First-principles data

| Crystal | System | Functional | Remark | k_t² [%] |
|---|---|---|---|---|
| lanthanum-doped wurtzite AlN (16.7% of cation sites) | (0001) film, -1% biaxial strain, one Al₄₀La₈N₄₈ SQS | r2SCAN+rVV10 | this method missed its lab check | 2.7 |
| wurtzite AlN with 8.33% Ca and 8.33% Ti on the cation sublattice | fully relaxed, single Al₄₀Ca₄Ti₄N₄₈ SQS | DFT (LDA) | the same calculation in r2SCAN+rVV10 missed its lab check | 10.5 |
| wurtzite AlN with 16.7% Ca and 16.7% Hf on the cation sublattice | (0001) film, +3% biaxial strain, one Al₃₂Ca₈Hf₈N₄₈ SQS | DFT-PBEsol | the same calculation in r2SCAN+rVV10 missed its lab check | 28.2 |
| erbium-doped wurtzite GaN (4.17% of cation sites) | fully relaxed, single Ga₄₆Er₂N₄₈ SQS | DFT-PBEsol | not checked against measurements | 2.0 |
| scandium-doped wurtzite AlN (8.33% of cation sites) | fully relaxed, single Al₄₄Sc₄N₄₈ SQS | DFT-PBEsol | the same calculation in r2SCAN+rVV10 missed its lab check | 10.4 |
| iron-doped wurtzite GaN (25% of cation sites) | fully relaxed, single Ga₃₆Fe₁₂N₄₈ SQS | DFT-r2SCAN | not checked against measurements; the gap is narrow, which makes responses unsure; an electronic state is unsure | 1.4 |
| scandium-doped wurtzite GaN (16.7% of cation sites) | (0001) film, +3% biaxial strain, one Ga₄₀Sc₈N₄₈ SQS | r2SCAN+rVV10 | not checked against measurements | 11.4 |
| boron-doped wurtzite Al₀.₆₇Sc₀.₃₃N (8.33% of cation sites) | fully relaxed, single Al₂₈Sc₁₆B₄N₄₈ SQS | DFT-r2SCAN | the same calculation in r2SCAN+rVV10 missed its lab check | 12.7 |